Computed values

| Formula | Symmetry | Case | Method | Remark | Result |
|---|---|---|---|---|---|
| gallium arsenide | F-43m, no. 216 | ordered N-for-As substitution (1 per 8 As sites), neutral Ga$_{8}$As$_{7}$N supercell, space group F-43m, uniaxial tension along [111], all other stress components relaxed | r2SCAN meta-GGA | - | volume change at 1% tensile strain 0.6 %; volume change at 2.5% tensile strain 1.6 %; volume change at 3.8% tensile strain 2.4 %; volume change at 4.4% tensile strain 2.8 %; volume change at 5% tensile strain 3.3 %; volume change at 6.2% tensile strain 4.2 % |
| IrAl$_{3}$ | P6$_{3}$/mmc, no. 194 | Na$_{3}$As-type phase, under pure shear stress on (11-20) along [1-100] | r2SCAN meta-GGA | - | shear-induced dilatation at 1.4% shear strain 0.0 %; shear-induced dilatation at 3.5% shear strain 0.1 %; shear-induced dilatation at 7% shear strain 0.4 %; shear-induced dilatation at 10.5% shear strain 1.0 %; shear-induced dilatation at 14% shear strain 1.6 %; shear-induced dilatation at 17.5% shear strain 2.4 % |
| ruthenium monosilicide | Pm-3m, no. 221 | (111) biaxial tension, equal in-plane strains, zero out-of-plane normal stress | r2SCAN meta-GGA | - | dilatation (V − V$_{0}$)/V$_{0}$ at ε$_{biaxial}$ = 0.8% 0.6 %; dilatation (V − V$_{0}$)/V$_{0}$ at ε$_{biaxial}$ = 2% 1.8 %; dilatation (V − V$_{0}$)/V$_{0}$ at ε$_{biaxial}$ = 4% 4.3 % |
| gallium antimonide | F-43m, no. 216 | strained along the (110) plane normal, no lateral cell relaxation | r2SCAN meta-GGA | - | volume change at 1.2% tensile strain 1.2 %; volume change at 3% tensile strain 3.0 %; volume change at 6% tensile strain 6.0 %; volume change at 9% tensile strain 9.0 %; volume change at 12% tensile strain 12.0 %; volume change at 15% tensile strain 15.0 % |
| Pd2Al3 | P-3m1 | D513 structure, in shear on (10-11) along [-12-10], other stresses relaxed | r2SCAN meta-GGA | the indices depend on the axes' setting, which may be turned 180° about c from the usual one; past the first instability in r2SCAN | shear-induced dilatation at 24.5% shear strain 2.5 %; shear-induced dilatation at 25.7% shear strain 2.8 %; shear-induced dilatation at 28% shear strain 3.4 %; shear-induced dilatation at 31.5% shear strain 4.3 % |
| tantalum carbide | Fm-3m, no. 225 | shear plane (111), shear direction [11-2], remaining stresses zero | r2SCAN meta-GGA | past the first instability in r2SCAN | shear-induced dilatation at 14% shear strain 1.6 %; shear-induced dilatation at 17.5% shear strain 2.4 %; shear-induced dilatation at 21% shear strain 3.4 %; shear-induced dilatation at 24.5% shear strain 4.4 %; shear-induced dilatation at 28% shear strain 5.5 %; shear-induced dilatation at 31.5% shear strain 6.7 % |
| V | Im-3m | in tension along [111], other stresses relaxed | r2SCAN meta-GGA | - | volume change at 1% tensile strain 0.1 %; volume change at 2.5% tensile strain 0.3 %; volume change at 5% tensile strain 0.6 %; volume change at 5.6% tensile strain 0.6 %; volume change at 6.2% tensile strain 0.6 %; volume change at 6.9% tensile strain 0.6 % |
| niobium trialuminide | I4/mmm, no. 139 | D0₂₂ structure, equibiaxial tensile loading of the (100) plane, plane normal stress-free | r2SCAN meta-GGA | past the first instability in r2SCAN | dilatation (V − V$_{0}$)/V$_{0}$ at ε$_{biaxial}$ = 10% 13.2 %; dilatation (V − V$_{0}$)/V$_{0}$ at ε$_{biaxial}$ = 11% 14.1 %; dilatation (V − V$_{0}$)/V$_{0}$ at ε$_{biaxial}$ = 12% 14.4 %; dilatation (V − V$_{0}$)/V$_{0}$ at ε$_{biaxial}$ = 14% 6.8 % |
| Si2N2O | Cmc21 | sinoite structure, axes c < b < a, in tension along [100], other stresses relaxed | r2SCAN meta-GGA | past the first instability in r2SCAN | volume change at 30% tensile strain 12.5 %; volume change at 31.7% tensile strain 12.3 %; volume change at 32.5% tensile strain 11.9 %; volume change at 33.1% tensile strain 11.1 % |
| NbN | Fm-3m | in tension along [210], other stresses relaxed | r2SCAN meta-GGA | in r2SCAN the structure is unstable, or nearly so, even before it's strained | volume change at 1% tensile strain 0.3 %; volume change at 2.5% tensile strain 0.8 %; volume change at 3.8% tensile strain 1.2 %; volume change at 4.4% tensile strain 1.4 %; volume change at 5% tensile strain 1.5 %; volume change at 6.2% tensile strain 1.8 % |
| TiSi2 | Fddd | C54 structure, axes b < a < c, in compression along [100], other stresses relaxed | r2SCAN meta-GGA | past the first instability in r2SCAN | (V − V$_{0}$)/V$_{0}$ at 12% strain in compression -10.0 %; (V − V$_{0}$)/V$_{0}$ at 14% strain in compression -11.2 %; (V − V$_{0}$)/V$_{0}$ at 14.8% strain in compression -11.2 %; (V − V$_{0}$)/V$_{0}$ at 15% strain in compression -11.1 % |
| ruthenium | P6$_{3}$/mmc, no. 194 | ordered Sc-for-Ru substitution (1 per 16 Ru sites), neutral Ru$_{15}$Sc supercell, space group P-6m2, uniaxial tension along [0001], all other stress components relaxed | r2SCAN meta-GGA | run without spin, though a magnetic state lies lower at the highest stress | volume change at 1% tensile strain 0.5 %; volume change at 2.5% tensile strain 1.3 %; volume change at 5% tensile strain 2.8 %; volume change at 7.5% tensile strain 4.3 %; volume change at 10% tensile strain 5.8 %; volume change at 12.5% tensile strain 7.2 % |
| indium phosphide | F-43m, no. 216 | ordered Sb-for-P substitution (1 per 8 P sites), F-43m In$_{8}$P$_{7}$Sb cell, zero net charge, (111)[11-2] shear deformation with all other strains free to relax | r2SCAN meta-GGA | - | shear-induced dilatation at 21% shear strain -1.4 %; shear-induced dilatation at 24.5% shear strain -2.0 %; shear-induced dilatation at 28% shear strain -2.7 %; shear-induced dilatation at 29.8% shear strain -3.1 %; shear-induced dilatation at 31.5% shear strain -3.6 %; shear-induced dilatation at 33.2% shear strain -4.3 % |